crystal  system  theory  remark  shift of the onset of the O K-edge absorption (relative to the same atom without the defect) [eV]  shift of the centroid of the O K-edge absorption (relative to the same atom without the defect) [eV]
amorphous InGaZnO4 quenched at 3 K/ps  O atom (neighbours Zn at 1.88 Å (which has 4 O), Zn at 1.93 Å (4 O), Zn at 2.11 Å (4 O), In at 2.13 Å (3 O); 2.5 Å from the defect) at an O vacancy (charge 0; the missing O was bonded to 2 In and 2 Zn; nearest metals In at 1.9 Å, In at 1.9 Å, Zn at 2.2 Å, Zn at 2.3 Å and Ga at 3.4 Å)  r2SCAN with half a core hole  such values missed their lab check; a learned potential made the glass  -0.45  -0.19
amorphous gallium zinc oxide with an atomic Ga:Zn ratio of 1:5  O atom (neighbours Ga at 1.85 Å (which has 4 O), Zn at 1.97 Å (4 O), Zn at 2.01 Å (4 O), Zn at 2.03 Å (3 O); 3.35 Å from the defect) at an O vacancy (charge 0; the missing O was bonded to 4 Zn; nearest metals Zn at 1.5 Å, Zn at 1.7 Å, Zn at 2.4 Å, Zn at 2.9 Å and Zn at 3.0 Å)  LAK with a full core hole on r2SCAN geometries  such values missed their lab check; a learned potential made the glass; includes a lasting rearrangement of the glass  -0.20  -0.02
amorphous multicomponent oxide with In, Ga and Zn cations in a mole ratio of 1:3:2  O atom (of a hydroxyl; neighbours Ga at 1.91 Å (which has 5 O), Zn at 2.07 Å (5 O); H at 0.971 Å; 0.97 Å from the defect) at interstitial H (charge +1; as a hydroxyl; nearest metals Ga at 2.3 Å, Ga at 2.4 Å, Zn at 2.5 Å, Zn at 2.9 Å and Ga at 3.1 Å)  LAK with a full core hole on r2SCAN geometries  such values missed their lab check; a learned potential made the glass; includes a lasting rearrangement of the glass  1.50  1.02
amorphous multicomponent oxide with In, Ga and Zn cations in a mole ratio of 1:4:1  O atom (neighbours Ga at 1.77 Å (which has 4 O), Zn at 1.89 Å (3 O), Zn at 1.97 Å (4 O); 2.94 Å from the defect) at an O vacancy (charge +2; the missing O was bonded to 3 Ga; nearest metals Ga at 2.3 Å, Ga at 2.3 Å, Ga at 2.9 Å, Zn at 3.0 Å and Ga at 3.0 Å)  r2SCAN with a full core hole  such values missed their lab check; a learned potential made the glass; includes a lasting rearrangement of the glass  -0.19  0.25